Simulation summary

| crystal | symmetry | method | result |
|---|---|---|---|
| monoclinic ordered Sn2HgS1.5Te1.5 | Pm, No. 6 | DFT-HSE06 | median photon energy of the optical transitions 2.926 eV |
| antifluorite Mg2Si | - | HSEsol | median photon energy of the optical transitions 3.426 eV |
| monoclinic ordered ZnS0.25Te0.75 | Cm, No. 8 | LC-ωPBE | median photon energy of the optical transitions 10.34 eV |
| monoclinic La1 O4 Sc1 | Cm, No. 8 | DFT-PBEsol | median photon energy of the optical transitions 7.488 eV |
| triclinic O7 Sb4 | P-1, No. 2 | DFT-HSE06 | median photon energy of the optical transitions 7.687 eV |
| monoclinic Ge5 Mo3 Si1 | C2, No. 5 | DFT-r2SCAN | median photon energy of the optical transitions 2.233 eV; ΔH_mix relative to MoSi2 (P6222) and MoGe2 (P6222) 15.49 meV atom⁻¹ |
| monoclinic ordered Al0.5In0.5B4P3Sb2 | Pm, No. 6 | HSE12s | median photon energy of the optical transitions 5.433 eV |
| Mg4ZnSTe3Se | P1 | DFT-r2SCAN | median photon energy of the optical transitions 5.830 eV; ΔH_mix relative to Mg4ZnSSe4 (P1) and Mg4ZnSTe4 (P1) 10.42 meV atom⁻¹ |
| monoclinic Cu1 Li5 O4 | C2/m, No. 12 | GW (G0W0@r2SCAN) | median photon energy of the optical transitions 7.041 eV |
| CdH2F4 | Fddd | DFT-HSE06 | median photon energy of the optical transitions 17.27 eV |
| trigonal Ba3 P2 S8 | P-3m1, No. 164 | SG4 | median photon energy of the optical transitions 6.123 eV |
| monoclinic Au1 La3 O6 | P2/m, No. 10 | DFT-PBEsol | median photon energy of the optical transitions 7.171 eV |